DFT results

Zn2SeS in P3m1, No. 156 (2 + 2 superlattice) was studied in HSE06@PBE, where its theoretical band gap equals 2.6 eV.
Within HSEsol, a nanosheet of SnSSe is found to have a theoretical band gap of 1.6 eV.
Within GW (G₀W₀@PBE), AlGaN2 in Pmc21, No. 26 (1 + 1 superlattice) is found to have a theoretical band gap of 4.1 eV.
Within HSE06 hybrid DFT, SnGeSi6 in P3m1, No. 156 (1 + 1 superlattice) (remark: doubtful: the step to a band edge, which was taken from another method's bands, may not hold here) is found to have a theoretical band gap of 0.4 eV.
A15 Nb3Pt in Pm-3n was studied in r2SCAN meta-GGA, where its theoretical band gap equals 0.0 eV. In experiments on it, the band gap is 0 eV (A15, a metal, no gap).
Within DFT (PBE), TaWMo2As2P2 in Pmm2, No. 25 (2 + 2 superlattice) is found to have a theoretical band gap of 0.0 eV.
Within PBE0@PBE, Sb4S2TeSeI4 in Pm, No. 6 (1 + 1 superlattice) is found to have a theoretical band gap of 2.3 eV.
Within PBE0, Al2AsP in R3m, No. 160 (1 + 1 superlattice) is found to have a theoretical band gap of 2.8 eV.